1. Mn4FeRu3Ni4Ga4 [P-43m]: HSE06 (remark: doubtful) ΔHf -0.34 eV atom⁻¹